Simulation summary

Within r2SCAN, Co3Al2Si (P4/mmm) is found to have a cell length a of 2.792 Å, a c lattice constant of 8.480 Å, a calculated density of 6.503 g/cm³, an average nearest-neighbor distance ⟨dNN⟩ of 2.400 Å and a shortest interatomic distance of 2.364 Å.